Calculations on solute Ti atoms in ditantalum carbide (P$\bar{3}$m1, #164) (chemical potentials bounded by the elemental phases or spontaneous vacancy formation, competing compounds not considered) with optB86b-vdW on r²SCAN geometries (remark: the same calculation in r2SCAN missed its lab check) yield an equilibrium activation energy of diffusion by Ta vacancies, from its most stable site (Ta-rich) of 8.58 eV and an equilibrium activation energy of diffusion by Ta vacancies, from its most stable site (C-rich) of 7.59 eV. Calculations on solute Sc atoms in tantalum(IV) carbide (Fm$\bar{3}$m, #225) (chemical potentials bounded by the elemental phases or spontaneous vacancy formation, competing compounds not considered) with optB86b-vdW on r²SCAN geometries (remark: the same calculation in r2SCAN missed its lab check; this route is in doubt) yield an equilibrium activation energy of diffusion by Ta vacancies, from its most stable site (Ta-rich) of 8.85 eV and an equilibrium activation energy of diffusion by Ta vacancies, from its most stable site (C-rich) of 8.26 eV. With optB86b-vdW on r²SCAN geometries, we obtain for solute Mg atoms in tantalum(III) nitride (P$\bar{6}$2m, #189) (chemical potentials bounded by the elemental phases or spontaneous vacancy formation, competing compounds not considered) (remark: the same calculation in r2SCAN missed its lab check; may not be converged with the cell's size; this route is in doubt) an equilibrium activation energy of diffusion by Ta vacancies, from its most stable site (Ta-rich) of 7.17 eV and an equilibrium activation energy of diffusion by Ta vacancies, from its most stable site (N-rich) of 4.48 eV. With optB86b-vdW on r²SCAN geometries, we obtain for dissolved Sb in Ta2N (P-31m) (rich limits set by the pure elements or spontaneous vacancies, ignoring other compounds) (remark: the same calculation in r2SCAN missed its lab check; this route is in doubt) an equilibrium activation energy of diffusion by Ta vacancies, from its most stable site (Ta-rich) of 5.47 eV and an equilibrium activation energy of diffusion by Ta vacancies, from its most stable site (N-rich) of 3.93 eV. With optB86b-vdW on r²SCAN geometries, we obtain for solute Os atoms in tantalum disilicide (P6$_2$22, #180) (chemical potentials bounded by the elemental phases or spontaneous vacancy formation, competing compounds not considered) (remark: the same calculation in r2SCAN missed its lab check; this route is in doubt) an equilibrium activation energy of diffusion by Ta vacancies, from its most stable site (Ta-rich) of 8.49 eV and an equilibrium activation energy of diffusion by Ta vacancies, from its most stable site (Si-rich) of 7.07 eV.